formula, system, functional, remark, result
"slab model of the tetragonal HfO2 (112) surface (P42/nmc, free-standing, 8 cation layers)", "indexed on a 3.6 × 3.6 × 5.2 Å cell, with 3 HCl taken up on each face per 36 Å² cell", one-shot HSE06 on r²SCAN+rVV10 orbitals and geometries, not checked against measurements; it may have no barrier to the lower form; only metastable, "surface energy (mean of both faces, relative to the crystal and free HCl at 0 K) -0.20 J/m²; energy relative to the bulk monoclinic (P21/c) phase and free HCl at 0 K 99.5 meV per cation"
a free-standing (110) film of 4 cation layers cut from rutile (P42/mnm) GeO2, "2×1 cell, with 1 × (3 O replaced by 2 N) on each face per 36 Å² cell", PBEsol on r²SCAN+rVV10 geometries, not checked against measurements, "surface energy (mean of both faces, relative to the crystal and free NH3 and H2O at 0 K) 2.31 J/m²; energy relative to the bulk rutile (P42/mnm) phase and free NH3 and H2O at 0 K 645.7 meV per cation; energy change from the bare film (per 3 O replaced by 2 N, taking up NH3 and giving off H2O, negative if favorable) 2.932 eV; magnitude of the difference between its faces' vacuum levels 0.01 eV"
free-standing (010) slab of polar orthorhombic (Pca21) Hf0.5Zr0.5O2 with 6 cation layers, "polar axis c, Hf and Zr in alternate planes, at +3% biaxial strain, bare", r²SCAN on r²SCAN+rVV10 geometries, not checked against measurements; it may have no barrier to the lower form; only metastable, "surface energy (mean of both faces, relative to the equally strained crystal) 1.81 J/m²; energy relative to the bulk monoclinic (P21/c) phase without strain 641.5 meV per cation; magnitude of the difference between its faces' vacuum levels 0.00 eV"
a free-standing (101) film of 6 cation layers cut from rutile (P42/mnm) TiO2, "2×1 cell, with 1 × (3 O replaced by 2 N) on each face per 50 Å² cell", PBEsol on r²SCAN+rVV10 geometries, not checked against measurements, "surface energy (mean of both faces, relative to the crystal and free NH3 and H2O at 0 K) 1.98 J/m²; energy change from the bare film (per 3 O replaced by 2 N, taking up NH3 and giving off H2O, negative if favorable) 2.650 eV; magnitude of the difference between its faces' vacuum levels 0.00 eV"